According to r²SCAN on r²SCAN+rVV10 geometries, a free-standing β-Ga2O3 (100) slab (C2/m phase) with 6 cation layers (indexed on a 12.2 × 3.0 × 5.8 Å cell, 2×1 cell, bare, doped with 2 N for O and 1 O vacancy per 35 Å² cell, dopants in the middle layers) (remark: not checked against measurements) has a nitrogen incorporation energy with uptake of NH3 and release of H2O of 2.276 eV per N and a magnitude of the dopant-induced change in the vacuum potential step across the slab of 1.27 eV.